| Crystal | Symmetry | Method | Result |
|---|---|---|---|
| trigonal zinc silicon nitride (ZnSiN2) | P3m1 | PBE+D3(BJ) | elastic constant C13 88.01 GPa; elastic constant C33 401.5 GPa; elastic constant C44 72.53 GPa; Poisson's ratio (Hill average) 0.278; longitudinal speed of sound in a polycrystal 7.967 km/s; transverse speed of sound in a polycrystal 4.418 km/s |
| rhombohedral ordered HfGe0.5Sn0.5 | R3m | PBEsol | elastic constant C13 90.76 GPa; elastic constant C33 183.0 GPa; elastic constant C44 76.94 GPa; Poisson's ratio (Hill average) 0.320; longitudinal speed of sound in a polycrystal 3.801 km/s; transverse speed of sound in a polycrystal 1.957 km/s |
| WSSe | P3m1 | rev-vdW-DF2 | elastic constant C13 30.16 GPa; elastic constant C33 42.99 GPa; elastic constant C44 10.49 GPa |
| RuNiAl2 | P4/mmm | PBE | elastic constant C13 115.0 GPa; elastic constant C33 314.3 GPa; elastic constant C44 106.5 GPa |
| rhombohedral TiSn3S8 | R-3m | PW91 | elastic constant C13 20.17 GPa; elastic constant C33 84.13 GPa; elastic constant C44 23.35 GPa; Poisson's ratio (Hill average) 0.245; longitudinal speed of sound in a polycrystal 4.225 km/s; transverse speed of sound in a polycrystal 2.456 km/s |
| hexagonal ScBi2AlO6 | P-6m2 | PBE | elastic constant C13 118.9 GPa; elastic constant C33 212.9 GPa; elastic constant C44 79.92 GPa; Poisson's ratio (Hill average) 0.356; longitudinal speed of sound in a polycrystal 5.444 km/s; transverse speed of sound in a polycrystal 2.572 km/s |
| LaLuO3 | P-3m1 | PBEsol | elastic constant C13 96.39 GPa; elastic constant C33 160.1 GPa; elastic constant C44 73.47 GPa; Poisson's ratio (Hill average) 0.391; longitudinal speed of sound in a polycrystal 4.658 km/s; transverse speed of sound in a polycrystal 1.973 km/s |
| CsPbCl2Br perovskite | P4/mmm | PBEsol | elastic constant C13 6.99 GPa; elastic constant C33 54.13 GPa; elastic constant C44 4.00 GPa; Poisson's ratio (Hill average) 0.324; longitudinal speed of sound in a polycrystal 2.894 km/s; transverse speed of sound in a polycrystal 1.478 km/s |
| trigonal YScAlN3 | P3m1 | PBE | elastic constant C13 86.97 GPa; elastic constant C33 410.8 GPa; elastic constant C44 113.0 GPa; Poisson's ratio (Hill average) 0.258; longitudinal speed of sound in a polycrystal 8.318 km/s; transverse speed of sound in a polycrystal 4.753 km/s |
| rhombohedral HgPbSTe | R3m | LDA | elastic constant C13 54.90 GPa; elastic constant C33 84.87 GPa; elastic constant C44 23.55 GPa; Poisson's ratio (Hill average) 0.367; longitudinal speed of sound in a polycrystal 3.169 km/s; transverse speed of sound in a polycrystal 1.454 km/s |
| trigonal ordered InTe0.5Se0.5 | P3m1 | r2SCAN+D3(BJ) | elastic constant C13 10.90 GPa; elastic constant C33 29.02 GPa; elastic constant C44 8.96 GPa; Poisson's ratio (Hill average) 0.259 |
| tetragonal CuCdS2 | P-4m2 | LDA | elastic constant C13 86.06 GPa; elastic constant C33 91.10 GPa; elastic constant C44 19.32 GPa; Poisson's ratio (Hill average) 0.433; longitudinal speed of sound in a polycrystal 4.589 km/s; transverse speed of sound in a polycrystal 1.582 km/s |
| trigonal SrCa2F6 | P-3m1 | r2SCAN | elastic constant C13 60.77 GPa; elastic constant C33 131.3 GPa; elastic constant C44 46.72 GPa; Poisson's ratio (Hill average) 0.296; longitudinal speed of sound in a polycrystal 6.120 km/s; transverse speed of sound in a polycrystal 3.293 km/s |
| tetragonal ordered Sc0.5In0.5N | P-4m2 | PBEsol | elastic constant C13 122.8 GPa; elastic constant C33 167.0 GPa; elastic constant C44 60.95 GPa; Poisson's ratio (Hill average) 0.358; longitudinal speed of sound in a polycrystal 6.176 km/s; transverse speed of sound in a polycrystal 2.902 km/s |
| tetragonal TiWRu2 | P4/mmm | PBEsol | elastic constant C13 215.5 GPa; elastic constant C33 398.5 GPa; elastic constant C44 121.8 GPa |
| trigonal Cd2Zn2S3Se | P3m1 | PBEsol | elastic constant C13 45.09 GPa; elastic constant C33 122.5 GPa; elastic constant C44 16.48 GPa; Poisson's ratio (Hill average) 0.352; longitudinal speed of sound in a polycrystal 4.369 km/s; transverse speed of sound in a polycrystal 2.088 km/s |